Simulation summary

PbGe2C (P3m1)
functional: rev-vdW-DF2
formation enthalpy: 0.53 eV/atom

CaCuO2 (P4/mmm)
functional: GGA-PBE
remark: doubtful: it includes the strain energy of another functional's geometry
formation enthalpy: -1.74 eV/atom

In2Ga2Se3Te (P3m1)
functional: r²SCAN+D4
remark: doubtful: it includes the strain energy of another functional's geometry
formation enthalpy: -0.58 eV/atom

Cd2Hg2Se3Te (Pm, #6)
functional: GGA-PBEsol
formation enthalpy: -0.34 eV/atom

ZrVN2 (P4/mmm, #123)
functional: DFT-LDA
remark: doubtful: it includes the strain energy of another functional's geometry
formation enthalpy: -1.63 eV/atom

In4C2Ge (R3m)
functional: DFT-LDA
formation enthalpy: 0.88 eV/atom

Sc2PBr (P4/mmm, #123)
functional: SevenNet-0 (machine-learned potential)
formation enthalpy: -0.98 eV/atom

Sr2TaSnO6 (P4/mmm, #123)
functional: LAK
remark: doubtful: it includes the strain energy of another functional's geometry
formation enthalpy: -2.80 eV/atom

La3YO6 (P3m1)
functional: GGA-PBE
formation enthalpy: -3.45 eV/atom

Ga2Pb (Fd-3m)
functional: r²SCAN
remark: doubtful: it includes the strain energy of another functional's geometry
formation enthalpy: 0.13 eV/atom

Ru2Ir3Si10 (I4/mmm, #139)
functional: GGA-PBE
formation enthalpy: -0.33 eV/atom

AuCr2GaO4 (C2/m, #12)
functional: GGA-PBE
remark: not the ground state
formation enthalpy: -1.39 eV/atom